First-principles data

film of I4/mmm Ba4Sb2O(001) on Fm-3m CaTe(100) / r2SCAN+rVV10 with HSE06 band edges / valence offset (film less substrate): 0.90 eV / conduction offset (film less substrate): -0.17 eV
film of F-43m CuBr(110) on P-4m2 Ga2AsP(112) [zincblende (110)], lattice match 2 / r2SCAN+rVV10 (remark: not checked against measurements) / valence offset (film less substrate): 0.31 eV / conduction offset (film less substrate): -0.21 eV